First-principles data

When orthorhombic Mo3WTe8 (Imm2) is calculated with LDA, the harmonic mean of the directional hole effective masses is 1.390 m_e. When trigonal VI2 (P-3m1) is calculated with LDA (VWN), the harmonic mean of the directional hole effective masses is 1.358 m_e and the max. atomic spin moment ms is 2.560 μ_B.